Simulation summary

KBiHf2O6 in Pmm2, -3% uniaxial strain along [010]; SCAN (remark: doubtful); directionally averaged hole effective mass (harmonic mean) 1.717 mₑ
B6N5As in Cm; PBEsol (remark: doubtful: the gap is so narrow that the bands may be inverted); directionally averaged hole effective mass (harmonic mean) 0.281 mₑ
WMo3S3Te5 in Pm, at 2 GPa; vdW-DF; directionally averaged hole effective mass (harmonic mean) 1.701 mₑ
Ti2ZrPb3O9 in P4mm, +1.5% biaxial (001) strain at constant perpendicular cell length; PBE; directionally averaged hole effective mass (harmonic mean) 0.662 mₑ; strain energy per atom 4.420 meV/atom; ⟨σ_∥⟩ (tension positive) 3.542 GPa
PbTiSr2O6 in Fm-3m; PBEsol (remark: doubtful); directionally averaged hole effective mass (harmonic mean) 1.124 mₑ
Ge2NBr in Pmn21; GLLB-SC; directionally averaged hole effective mass (harmonic mean) 0.796 mₑ
HgZn6Te7 in R3m; r2SCAN+D3(BJ); directionally averaged hole effective mass (harmonic mean) 0.272 mₑ
AlAgSTe in Pmm2; r2SCAN (remark: doubtful); directionally averaged hole effective mass (harmonic mean) 0.436 mₑ
Bi4PO4Br in C2/m; LDA (remark: doubtful: the gap is so narrow that the bands may be inverted); directionally averaged hole effective mass (harmonic mean) 0.359 mₑ
Al2InSc3N6 in Cm, under biaxial strain of +1.5% in the (001) plane; PBEsol (remark: doubtful); directionally averaged hole effective mass (harmonic mean) 0.630 mₑ
Al4GaInAs6 in P3m1; GLLB-SC; directionally averaged hole effective mass (harmonic mean) 0.282 mₑ
HfSSe, sheet; PBE; directionally averaged hole effective mass (harmonic mean) 0.210 mₑ
ScInZn3O6 in R3m; PBEsol; directionally averaged hole effective mass (harmonic mean) 1.085 mₑ
SnTiPbBaO6 in I-4; PBE; directionally averaged hole effective mass (harmonic mean) 1.155 mₑ
ZnCd2WN4 in Pc, -1.5% biaxial strain in the (001) plane; GLLB-SC; directionally averaged hole effective mass (harmonic mean) 1.468 mₑ
2H-SnS2 in P-3m1, +0.8% biaxial strain in the (0001) plane; LDA; directionally averaged hole effective mass (harmonic mean) 0.599 mₑ; strain energy per atom 1.121 meV/atom; ⟨σ_∥⟩ (tension positive) 1.050 GPa
Al5InAs6 in P3m1, shear strain of +2.4% between the [1-100] and [11-20] directions; MS2; directionally averaged hole effective mass (harmonic mean) 0.291 mₑ
Cu2Se in Pn-3m, at 4.5 GPa; PBE (remark: doubtful); directionally averaged hole effective mass (harmonic mean) 0.680 mₑ; vs measured: Cu2Se (phase not stated) at ambient pressure: hole mass = 0.5 m_e (300 K)
LiC in Immm, -0.75% biaxial strain in the (100) plane; GLLB-SC; directionally averaged hole effective mass (harmonic mean) 1.828 mₑ
Al3PAs2 in P3m1; SCAN; directionally averaged hole effective mass (harmonic mean) 0.328 mₑ
LaGeAlTiO6 in F-43m; SCAN (remark: doubtful); directionally averaged hole effective mass (harmonic mean) 1.226 mₑ
ordered Si0.5Sn0.5 in F-43m, [111] axis strained uniaxially by +1%; rSCAN; directionally averaged hole effective mass (harmonic mean) 0.102 mₑ; strain energy per atom 1.039 meV/atom; uniaxial stress (tension positive) 1.212 GPa
Zr2CaSrO6 in Cmmm, cell parameters taken from BaCaZr2O6; r2SCAN; directionally averaged hole effective mass (harmonic mean) 1.305 mₑ
LiInSnO4 in Pmc21; PBEsol (remark: doubtful); directionally averaged hole effective mass (harmonic mean) 1.911 mₑ
Ti2AlKO6 in Amm2, cell parameters taken from KAlZr2O6; r2SCAN (remark: doubtful); directionally averaged hole effective mass (harmonic mean) 1.992 mₑ
MoWS2Se2 in Pm, under biaxial strain of -1.5% in the (001) plane; LDA; directionally averaged hole effective mass (harmonic mean) 0.858 mₑ
Y2GeSiO7 in Cm, under biaxial strain of +2% in the (001) plane; PBEsol (remark: doubtful); directionally averaged hole effective mass (harmonic mean) 2.463 mₑ
ordered SnS1.25Se0.75 in Cm, [010] axis strained uniaxially by +3%; PBE+D3(BJ); directionally averaged hole effective mass (harmonic mean) 0.684 mₑ; strain energy per atom 6.198 meV/atom; uniaxial stress (tension positive) 2.744 GPa
Sn3CaBa2O9 in Cmmm; PBEsol (remark: doubtful); directionally averaged hole effective mass (harmonic mean) 0.977 mₑ
GaInS3 in R32, under biaxial strain of +0.8% in the (0001) plane; PBEsol; directionally averaged hole effective mass (harmonic mean) 0.647 mₑ; strain energy per atom 1.297 meV/atom; ⟨σ_∥⟩ (tension positive) 1.369 GPa
Rb2KAsF6 in Fm-3m, on the lattice of Rb2KInF6; mBJ; directionally averaged hole effective mass (harmonic mean) 3.073 mₑ
beta-Lu2Si2O7, cell parameters taken from Sc2Si2O7; PBE (remark: doubtful); directionally averaged hole effective mass (harmonic mean) 1.766 mₑ